Compound; Space group; Case; Theory; Remark; Result
CuGa3As2Se2; P-4m2; Se on As's site; HSE06; -; "donor level (+/0) above Ev 0.97 eV; donor level (+/0) below Ec 0.00 eV"
cubic Na₈GeAs₄; No. 227; sodium self-interstitial; HSE06; further charges may be stable; "donor level (+/0) above Ev 0.68 eV; donor level (+/0) below Ec 0.02 eV"
wurtzite GaN; P63mc; Sn on Ga's site; r2SCAN with HSE06 band edges; further charges may be stable; "donor level (+/0) above Ev 3.17 eV; donor level (+/0) below Ec 0.03 eV"
zircon-type hafnium orthosilicate; -; complex of phosphorus replacing silicon and the silicon vacancy; HSE06; "P_Si–v_Si(-3) may not be converged; P_Si–v_Si can rearrange into a lower defect"; "transition level (0/3-) above Ev 2.84 eV; transition level (0/3-) below Ec 4.40 eV"